{"compound": "K2AgAs", "space_group": "Cmcm, #63", "system": "manganese substituting for silver (Mn_Ag), 25% Mn", "method": "r2SCANh", "remark": "doubtful", "calculated maximum bandgap in the neighbourhood of the Fermi energy [eV]": 0.764}
{"compound": "Rb2AgAuH6", "space_group": "I4/mmm, #139", "system": "platinum substituting for gold (Pt_Au), 1 in 4", "method": "mBJ", "calculated maximum bandgap in the neighbourhood of the Fermi energy [eV]": 2.042, "calculated E_gap (HOMO-LUMO) [eV]": 0.000}